Calculated properties

DFT (r2SCAN) run on ordered Sn0.5Ge0.5O (space group P4/nmm, #129) (remark: doubtful: it includes the strain energy of another functional's geometry) finished: formation energy = -1.21 eV per atom
DFT (r2SCAN) run on Ti2PbCaO6 (space group P4/mmm, #123) (remark: doubtful: it includes the strain energy of another functional's geometry) finished: formation energy = -2.99 eV per atom
MACE-MPA-0 (machine-learned potential) run on TaTe2 (space group P63/mmc, #194) (remark: doubtful: it includes the strain energy of another functional's geometry) finished: formation energy = -0.35 eV per atom
DFT (PBE) run on TaVSe5 (space group I4mm) finished: formation energy = -0.24 eV per atom
SevenNet-l3i5 (machine-learned potential) run on SnTi2CaO6 (space group Fm-3m, #225) finished: formation energy = -2.62 eV per atom
DFT (r2SCAN) run on WNb2CN2 (space group Pm, #6) finished: formation energy = -0.79 eV per atom
PBE+U run on Cr2SeO5 (space group C2/m) finished: formation energy = -1.56 eV per atom
DFT (PBE) run on CoRu5 (space group P-3m1, #164) finished: formation energy = 0.05 eV per atom
DFT (PBE) run on ordered BaHf0.25Zr0.25Ti0.5O3 (space group Amm2, #38) finished: formation energy = -3.20 eV per atom
DFT (PBEsol) run on Hf3W3C5 (space group Cm) finished: formation energy = -0.54 eV per atom
DFT (LDA) run on MoP (space group P-6m2) finished: formation energy = -0.78 eV per atom
LAK run on ordered Sn0.5Ge0.5As (space group I-42d, #122) (remark: doubtful: it includes the strain energy of another functional's geometry) finished: formation energy = 0.29 eV per atom
PET-OMAD-S (machine-learned potential) run on Ga3NPAs (space group P3m1, #156) finished: formation energy = -0.19 eV per atom
DFT (PBEsol) run on YNi5 (space group P6/mmm) finished: formation energy = -0.33 eV per atom; vs lab value: formation enthalpy = -204 kJ/mol (298 K, aluminium solution calorimetry)
LAK run on PrRu3C2 (space group P6/mmm) (remark: doubtful: it includes the strain energy of another functional's geometry) finished: formation energy = -0.07 eV per atom
PET-MAD-S 1.6+D3(BJ) (machine-learned potential) run on Zn6MgSe7 (space group R3m, #160) finished: formation energy = -0.94 eV per atom
DFT (PBEsol) run on Ga6P5As (space group C222, #21) finished: formation energy = -0.39 eV per atom
DFT (PBEsol) run on BiTlLi2Cl6 (space group Fm-3m, #225) finished: formation energy = -1.00 eV per atom
DFT (PBEsol) run on ordered Si0.125Ge0.875 (space group Pmm2, #25) finished: formation energy = 0.01 eV per atom
PBE+U run on In4GdLi2 (space group Pnma, #62) finished: formation energy = -0.32 eV per atom
DFT (LDA) run on ReNb3S8 (space group R3m, #160) (remark: doubtful: it includes the strain energy of another functional's geometry) finished: formation energy = -1.18 eV per atom
DFT (PBE) run on SnSi2O6 (space group C222, #21) (remark: doubtful: it includes the strain energy of another functional's geometry) finished: formation energy = -2.23 eV per atom
DFT (PBEsol) run on Zn2Cu3S5 (space group I4/mmm, #139) finished: formation energy = -0.30 eV per atom
DFT (LDA) run on HfIr2NiSi4 (space group Pm) (remark: doubtful: it includes the strain energy of another functional's geometry) finished: formation energy = -0.55 eV per atom
DFT (LDA) run on Sn3Ge2Si (space group Cm) (remark: doubtful: it includes the strain energy of another functional's geometry) finished: formation energy = 0.08 eV per atom
PET-OMat-S (machine-learned potential) run on SnHgSe2 (space group R-3m, #166) finished: formation energy = -0.25 eV per atom
MACE-MPA-0 (machine-learned potential) run on CsAlH4 (space group I-4m2) finished: formation energy = -0.25 eV per atom; vs lab value: CsAlH4 (phase not stated): formation enthalpy = -165 kJ/mol (298 K)
PBE+U run on Ga10PtEu2 (space group I4/mmm, #139) finished: formation energy = -0.47 eV per atom
BLYP run on C14 Cr2Zr (remark: doubtful: it includes the strain energy of another functional's geometry) finished: formation energy = 0.01 eV per atom
r2SCAN+rVV10 run on Pb2Si2CGe3 (space group Pm, #6) (remark: doubtful: it includes the strain energy of another functional's geometry) finished: formation energy = 0.40 eV per atom
PBE+D3(BJ) run on ordered W0.5Mo0.5S0.25Se1.75 (space group P3m1, #156) finished: formation energy = -0.65 eV per atom
DFT (PBE) run on Er3Co13Al2 (space group R-3m) finished: formation energy = -0.20 eV per atom